{"compound": "wurtzite AlN", "space_group": "P63mc", "system": "Ge on Al's site next to interstitial H, charge -1, spin 1/2, about Cs symmetry, nucleus: Al with 4 N at 1.85 to 1.90 Å, 3.18 Å from the atom with the most spin", "method": "HSE06", "remark": "this charge is never the stable one; the isotropic part lacks core polarization", "²⁷Al Fermi contact coupling A_iso [MHz]": -5.92, "²⁷Al dipolar hyperfine coupling b (A∥ = a_iso + 2b) [MHz]": -0.30}